Computed values

| compound | case | method | remark | result |
|---|---|---|---|---|
| dissociation of adsorbed C2H2 into adsorbed CHC and H on Ir(100) | - | r2SCAN+rVV10//rev-vdW-DF2 | the same calculation in rev-vdW-DF2 missed its lab check | reaction barrier measured from the adsorbed reactant 0.92 eV; transition-state energy referenced to the vapour-phase reactant -3.11 eV |
| elementary step N2H4* ⟶ NH2NH* + H* on a Ru(10-15) surface precovered with 2,4-dimethylpentadienyl (C7H11) at 1.2 nm⁻² | 1.69 nm² cell, dmpd: 2,4-dimethylpentadienyl | rev-vdW-DF2 | this method missed its lab check on clean surfaces' barriers | reaction barrier measured from the adsorbed reactant 0.56 eV; reverse activation barrier from the separately adsorbed products 1.22 eV |